LiAg3I4 (space group I-42m) / GFN1-xTB (tight binding) / bulk modulus: 38 GPa
AgZnAu4Cd2Ba2 (space group C222) / GGA-PBEsol / density of states within about 0.4 eV of the Fermi level: 0.416 states/eV per atom / shear modulus (Hill average): 13.45 GPa / Young's modulus (Hill average): 37.70 GPa / highest zone-centre vibration of the computed cell: 146.5 cm⁻¹ / Poisson's ratio (Hill average): 0.402 / longitudinal speed of sound in a polycrystal: 2.831 km/s
CsO3Cl (space group R3m) / HSE / computed smallest direct gap: 7.313 eV
chalcopyrite AlCuSe2, uniaxial strain ε = +2.25% along [110] / LDA (remark: without LO-TO splitting) / highest zone-center phonon: 361 cm-1
Au2PdZn (space group P4/mmm) / SOGGA / bulk modulus: 178 GPa
GaBP2 (space group P3m1) / HSE / computed band gap: 0.84 eV
SnAlMo10 (space group C2/m) / HSEsol+SOC / density of states within about 0.4 eV of the Fermi level: 0.659 states/eV per atom
AlTi (space group Fd-3m) / r2SCAN+D3(BJ)-ATM / magnetic moment: 0.71 μB/atom